1. cubic Br8 K6 V1 (#225): r²SCAN+U+rVV10 E_VBM − E_VBM(opposite spin) 1.74 eV, CBM offset between the two spin channels 0.22 eV
2. ludwigite-type Ni2CoO2(BO3): r²SCAN+U E_VBM − E_VBM(opposite spin) 0.43 eV, CBM offset between the two spin channels 0.15 eV
3. RbNiRhCl6 (P312): r²SCAN+U+rVV10 E_VBM − E_VBM(opposite spin) 0.00 eV, CBM offset between the two spin channels 0.02 eV
4. monoclinic Br2 Cl4 Rb2 U1 (#12): r²SCAN+U E_VBM − E_VBM(opposite spin) 1.27 eV, CBM offset between the two spin channels 0.93 eV
5. trigonal Am1 Cs3 O6 Sb2 (#164): r²SCAN E_VBM − E_VBM(opposite spin) 1.58 eV, CBM offset between the two spin channels 1.28 eV
6. triclinic O8 Pd1 Rb1 S2 (#2): r²SCAN E_VBM − E_VBM(opposite spin) 0.07 eV, CBM offset between the two spin channels 2.18 eV
7. tetragonal Cl7 Mn1 Tl3 (#127): r²SCAN+U+rVV10 E_VBM − E_VBM(opposite spin) 0.03 eV, CBM offset between the two spin channels 1.73 eV
8. LiGd(CO3)2 (C2/c): r²SCAN E_VBM − E_VBM(opposite spin) 0.14 eV, CBM offset between the two spin channels 1.25 eV
9. triclinic O12 Pu4 Rb1 (#2): r²SCAN+U E_VBM − E_VBM(opposite spin) 0.82 eV, CBM offset between the two spin channels 0.08 eV
10. rhombohedral Ce1 Na1 Se2 (#166): r²SCAN+rVV10 E_VBM − E_VBM(opposite spin) 1.55 eV, CBM offset between the two spin channels 0.19 eV
11. cubic In1 Se8 V4 (#216): r²SCAN E_VBM − E_VBM(opposite spin) 0.51 eV, CBM offset between the two spin channels 0.09 eV
12. triclinic C22H42N4NiO6 (#2): r²SCAN+rVV10 E_VBM − E_VBM(opposite spin) 0.89 eV, CBM offset between the two spin channels 1.07 eV
13. monoclinic F6 Mg1 Nb1 (#12): r²SCAN E_VBM − E_VBM(opposite spin) 5.38 eV, CBM offset between the two spin channels 0.48 eV
14. BaAg2CuF6 (P21/c): r²SCAN+U E_VBM − E_VBM(opposite spin) 0.03 eV, CBM offset between the two spin channels 0.28 eV
15. orthorhombic Bi1 Cu3 I1 O8 Se2 (#59): r²SCAN+U+rVV10 E_VBM − E_VBM(opposite spin) 0.03 eV, CBM offset between the two spin channels 1.95 eV
16. monoclinic Hg2 O5 Pu1 (#15): r²SCAN E_VBM − E_VBM(opposite spin) 0.44 eV, CBM offset between the two spin channels 0.48 eV
17. trigonal Fe1 H6 Mn1 Rb2 (#164): r²SCAN E_VBM − E_VBM(opposite spin) 0.20 eV, CBM offset between the two spin channels 0.05 eV
18. monoclinic Ac2 Ce1 Te6 Tl3 (#12): r²SCAN+rVV10 E_VBM − E_VBM(opposite spin) 0.05 eV, CBM offset between the two spin channels 0.33 eV
19. Cs4PuBr6 (Cmce): r²SCAN+U E_VBM − E_VBM(opposite spin) 4.26 eV, CBM offset between the two spin channels 0.12 eV
20. rhombohedral Cs3 Pu1 S8 Tm3 (#166): r²SCAN+rVV10 E_VBM − E_VBM(opposite spin) 0.42 eV, CBM offset between the two spin channels 1.15 eV
21. BiCmBr6 (C2): r²SCAN+rVV10 E_VBM − E_VBM(opposite spin) 0.10 eV, CBM offset between the two spin channels 0.49 eV
22. monoclinic B7 Fe3 O14 (#9): r²SCAN+U E_VBM − E_VBM(opposite spin) 0.97 eV, CBM offset between the two spin channels 2.34 eV
23. monoclinic Gd1 O12 P4 Rb1 (#14): r²SCAN E_VBM − E_VBM(opposite spin) 0.03 eV, CBM offset between the two spin channels 0.97 eV
24. monoclinic Ac1 Mn1 O6 Te1 (#9): r²SCAN+U E_VBM − E_VBM(opposite spin) 1.74 eV, CBM offset between the two spin channels 0.85 eV